DFT results

According to HSE06, a neutral Sc-on-Ga antisite in ScPt2Zn2Ga2 (R-3m) (28-atom cell, from the pure elements) (remark: doubtful: it includes the strain energy of another functional's geometry) has a ΔEf of -0.86 eV.
At the r2SCAN level, La3Si2C2(100) (I4/mmm) (9.5 Å film) shows a density of states within about 0.2 eV of the Fermi energy of 0.728 states/eV per atom.
At the r2SCAN level, Fe substituting for Pd (site 2 of 2) in D022 VPd3 (1 in 24) (remark: doubtful: the cells may be in different spin or electronic states, so their differences needn't come from the stated change) shows a unit cell dimension a of 3.871 Å, a unit cell dimension c of 7.741 Å, a mean dopant-site bond length (CN = 12) of 2.707 Å and a relative change in volume per atom of 0.337 %.
According to PBEsol+U, In substituting for Ni in NiTl2OsO6 (Fm-3m) (1 in 4) (remark: not the ground state) has a cell spin magnetic moment of 6.999 μB and a largest single-site spin moment (m_max) of 1.767 μB.
According to SevenNet-0 (machine-learned potential), the (11-20) surface of GdCd2 (P6/mmm) (4.9 Å film) has a surface energy per unit area of 0.63 J/m^2.
At the HSE06 level, Sb4CuNiC2S4 (Cm) shows an atomic volume of 19.5 Å³ per atom.
At the r2SCAN+rVV10 level, the (110) surface of LiMgPtSb (F-43m) (9.1 Å film) shows a work function of 2.58 eV.
According to mBEEF, NiAlS2(110) (I-42d) (3.7 Å film) has an ionization energy of 5.51 eV.
At the r2SCAN+SOC level, Ba2Cu4Zn5(100) (C2/m) (10.2 Å film) shows a work function of 2.47 eV.
At the WC level, HfTi2Cu3Ga3 (Amm2) (remark: doubtful: it includes the strain energy of another functional's geometry) shows an alloy formation enthalpy from the P-62m parent compounds HfCuGa and TiCuGa of 4.875 meV/atom.
At the rVV10 level, an isolated sheet of Hf2ZrTiTe8 (C2/m) (1 layer) shows a cleaving energy of 0.43 J/m^2.
At the PBEsol level, a neutral Ag vacancy (11-fold site) in BaAg8Te6 (R-3) (30-atom cell) shows an average outward displacement of the defect's nearest neighbors of 0.011 Å and a maximum host-atom displacement Δr_max of 0.513 Å.
At the LDA level, Ca3Mg4Y2 (P-3m1) shows a density of states within about 0.2 eV of the Fermi energy of 1.047 states/eV per atom.
According to PBEsol, the (10-10) surface of Sr2Au3Al6 (P-62m) (13.7 Å film) (remark: doubtful) has a density of states within about 0.2 eV of the Fermi energy of 0.495 states/eV per atom.
According to TM, BaRu2BP(100) (I4mm) (4.0 Å film) has a work function of 4.32 eV.
According to EAM (force field), Ti2TaMo2 (R-3m) has an elastic stiffness coefficient c44 of 59.68 GPa, a Poisson's ratio (Hill) of 0.313, a polycrystalline longitudinal sound velocity of 5.314 km/s, a S-wave velocity of the polycrystalline material of 2.775 km/s and a θD from elastic constants of 360.1 K.
At the PBEsol level, a slab cut parallel to the (110) plane of NbPt4Pd2 (about 11 Å thick (on the ordered crystal's own axes), with Zn for the outermost Pd) shows a work function of 5.08 eV.
According to LDA, neutral N at an interstitial site in Ba3CaIr2O9 (P-3m1) (30-atom cell, from the pure elements) (remark: doubtful: it includes the strain energy of another functional's geometry) has a ΔEf of 1.57 eV.
At the HSE06 level, Mg substituting for In (next to 4 Ga and 8 In) in In6GaBi (P4/mmm) (1 in 24) shows a density of states within about 0.4 eV of the Fermi energy of 0.383 states/eV per atom.
According to MGGAC, a neutral Ti-on-Al antisite in TiAl (I41/amd) (36-atom cell) has a density of states within about 0.4 eV of the Fermi energy of 0.582 states/eV per atom.
According to rSCAN, a neutral N self-interstitial in TaNbN2 (P-3m1) (36-atom cell, from the pure elements) (remark: doubtful: it includes the strain energy of another functional's geometry) has a ΔEf of 3.09 eV.
At the PBEsol+DMFT level, BaRh2Ge2(101) (I4/mmm) (3.9 Å film) shows a largest local d moment surviving at long times in the paramagnet of 0.042 μB, a largest instantaneous d-electron local moment of 1.119 μB and a mass enhancement m*/m of 1.048.
According to r2SCAN, a neutral Si vacancy in Ca2IrSi (R3m) (28-atom cell) has an average outward displacement of the defect's nearest neighbors of 0.240 Å and a maximum host-atom displacement Δr_max of 0.242 Å.
At the PBEsol level, the (010) surface of TiRuSi (Pnma) (5.9 Å film) shows a density of states within about 0.2 eV of the Fermi energy of 0.754 states/eV per atom.
At the optPBE-vdW level, a neutral O vacancy in Sr2PtNiO6 (R-3) (40-atom cell, from the pure elements) (remark: doubtful: it includes the strain energy of another functional's geometry) shows a ΔEf of 1.29 eV.
According to r2SCAN, Mg2Hg2PbGe3As8 (C2) has a computed band gap of 0.00 eV.
According to HISS, Y2Co2Ga (P4/mbm) (remark: doubtful: it relaxed to a cell whose proportions differ from the given one's by over 8%) has a net magnetization of 0.47 μ_B/atom.
At the PBEsol level, a neutral Zn vacancy (3-fold site) in LaZn3N3 (P6_3/mmc) (42-atom cell, from the pure elements) shows a ΔEf of 3.43 eV.
According to HSE06, Hg substituting for Ga in LaPdGa (P-6m2) (1 in 12) has a density of states within about 0.4 eV of the Fermi energy of 0.602 states/eV per atom.
At the r2SCAN level, V substituting for Nb in TaNb2MoCo8 (P-4m2) (1 in 4) shows a spin polarisation of the electronic states near the Fermi level of -12.14 % and a largest single-site spin moment (m_max) of 1.686 μB.
At the r2SCAN+SOC level, Sc6PtSe2 (P-62m) (remark: doubtful: it includes the strain energy of another functional's geometry) shows a formation energy of -1.09 eV/atom.
According to LDA, SrCa5Ir2O12 (P1) has a largest single-site spin moment (m_max) of 0.001 μB.